DFT results

r2SCAN predicts that Ag₅Li [Pmmm] (remark: without LO-TO splitting) has a highest Γ-point phonon frequency of 303 1/cm. PET-OMat-S (machine-learned potential) predicts that Ti₃Co [Immm] (remark: without LO-TO splitting) has a highest Γ-point phonon frequency of 306 1/cm.